First-principles data

RbMg4Sb3 [R-3m], In substituting for Mg (4-fold site), 1 in 16
functional: r²SCAN
remark: doubtful: the moment doesn't fit the electron count, so bands are partly filled on this k-mesh
total spin magnetic moment of the cell: 0.556 μ_B
largest atomic spin magnetic moment: 0.100 μ_B

Rb₂AgNbS₄ [Fddd, No. 70]
functional: HSE
calculated Eg: 3.17 eV

alpha-PbO₂, Sb at the Pb position (Sb_Pb), substituted fraction x = 1/8
functional: r2SCAN+rVV10
energy of substitution: -2.62 eV

Ba2PbZr3O9 [C2]
functional: TASK
remark: doubtful
harmonic mean of the directional hole effective masses: 1.484 mₑ

UB₂O₆ [C2/c, No. 15], isolated sheet, thickness of 2 layers
functional: HSE06+D3(BJ)
calculated Eg: 4.87 eV

α-NiMoO₄
functional: N12
calculated largest eigenvalue gap in the neighborhood of the Fermi level: 1.025 eV
calculated occupied-unoccupied gap: 1.025 eV
expt.: optical gap = 2.81 eV (powder, UV-Vis diffuse reflectance)

HfTiV₂O₈ [Cmmm, No. 65], (1 0 0) surface, 9.7 Å thick film
functional: MACE-MPA-0 (machine-learned potential)
surface energy per unit area: 0.49 J m⁻²

LaIr₃Ni₂ [P6/mmm, No. 191], Pd at the Ni position (Pd_Ni), substituted fraction x = 1/12
functional: HSE
DOS near EF (about ±0.4 eV): 0.560 states/eV per atom